DFT results

| formula | space group | system | method | result |
|---|---|---|---|---|
| SrCoZn6 | P4/mmm, No. 123 | - | PET-OMat-S (machine-learned potential) | lowest optical phonon at the zone centre (negative if imaginary) 46.00 cm⁻¹ |
| RuPt4 | R-3m, No. 166 | - | MACE-MPA-0 (machine-learned potential) | lowest optical phonon at the zone centre (negative if imaginary) 45.81 cm⁻¹ |
| BaSr3Zn2 | P4mm | - | SevenNet-0 (machine-learned potential) | lowest optical phonon at the zone centre (negative if imaginary) 24.24 cm⁻¹ |
| Ag2InGaSe2Te2 | C2, No. 5 | under biaxial strain of +1% in the (001) plane | PET-OMAD-S+D3(BJ) (machine-learned potential) | lowest optical phonon at the zone centre (negative if imaginary) 12.39 cm⁻¹ |
| La2AuAg3 | Pmm2 | at 3 GPa | HSE06 | lowest optical phonon at the zone centre (negative if imaginary) 54.64 cm⁻¹ |
| Ba4SeTe3 | Pmmm | - | r2SCAN | lowest optical phonon at the zone centre (negative if imaginary) 44.15 cm⁻¹; mean electronic relative permittivity 5.192; long-wavelength refractive index (mean over directions) 2.279 |
| A15 Ta3Au | - | - | MACE-MPA-0 (machine-learned potential) | lowest optical phonon at the zone centre (negative if imaginary) 52.94 cm⁻¹ |
| Ti2CoAl3 | P4/mmm | - | PBEsol | lowest optical phonon at the zone centre (negative if imaginary) 146.1 cm⁻¹ |
| BaCaBiBr | R-3m, No. 166 | - | r2SCAN | lowest optical phonon at the zone centre (negative if imaginary) 39.68 cm⁻¹; mean lattice thermal conductivity at 300 K 1.586 W/(m K); lattice thermal conductivity across the c axis at 300 K 1.533 W/(m K); lattice thermal conductivity along the c axis at 300 K 1.693 W/(m K); mean lattice thermal conductivity at 300 K with a single isotope of each element 1.592 W/(m K) |
| BaO | P63/mmc, No. 194 | pressurized to 4 GPa | PBEsol | lowest optical phonon at the zone centre (negative if imaginary) 67.82 cm⁻¹ |
| orthorhombic SiSe2 | Ibam | at 1 GPa | rev-vdW-DF2 | lowest optical phonon at the zone centre (negative if imaginary) 64.82 cm⁻¹; mean lattice thermal conductivity at 300 K 5.144 W/(m K); mean lattice thermal conductivity at 300 K with a single isotope of each element 5.386 W/(m K) |
| LaRuAsO | P4/nmm, No. 129 | - | PBEsol | lowest optical phonon at the zone centre (negative if imaginary) 63.15 cm⁻¹ |
| Cd4SSe2Te | C2/m, No. 12 | - | PBEsol | lowest optical phonon at the zone centre (negative if imaginary) 21.28 cm⁻¹ |
| Sr2TeH2 | I4/mmm | - | PBEsol | lowest optical phonon at the zone centre (negative if imaginary) 89.53 cm⁻¹; mean electronic relative permittivity 6.029; long-wavelength refractive index (mean over directions) 2.455; birefringence (extraordinary less ordinary index) 0.003 |
| KSr2O6I | R-3 | -1.5% biaxial strain in the (11-20) plane | r2SCAN | lowest optical phonon at the zone centre (negative if imaginary) 84.27 cm⁻¹; mean electronic relative permittivity 3.101; long-wavelength refractive index (mean over directions) 1.761 |
| InGaPAs | Pm, No. 6 | - | SevenNet-l3i5 (machine-learned potential) | lowest optical phonon at the zone centre (negative if imaginary) 61.27 cm⁻¹ |